Simulation summary

When a sheet of TiSnSSe3 (+2% uniaxial strain along a shortest lattice vector, other dimensions held) is calculated with LDA, the 2D uniaxial stress σ (positive in tension) is 1.153 N/m. When an atomically thin sheet of Fe₂SSe (-1.5% uniaxial strain along the shortest lattice vector) is calculated with PBE, the 2D uniaxial stress σ (positive in tension) is -0.072 N/m. We ran PBEsol on an atomically thin sheet of ZrSnSe₂Te₂ (+2.4% uniaxial strain along the shortest lattice vector) and found that its 2D uniaxial stress σ (positive in tension) is 1.191 N/m. When an atomically thin sheet of plumbous oxide (+2% uniaxial strain along the shortest lattice vector) is calculated with rev-vdW-DF2 (remark: doubtful: the result may have an error that comes from the set-up or the analysis), the 2D uniaxial stress σ (positive in tension) is 0.834 N/m.